Q: What does r2SCAN on HSE06 geometries give for a vanadium dopant on a Mg site in magnesium oxide (MgO) (S = 1 center, net charge +1, near-D4h geometry)?
A: The combined contribution of all magnesium atoms to the net spin magnetisation is 0.01 electrons, the combined contribution of all oxygen atoms to the net spin magnetisation is 0.15 electrons and the combined contribution of all vanadium atoms to the net spin magnetisation is 1.83 electrons.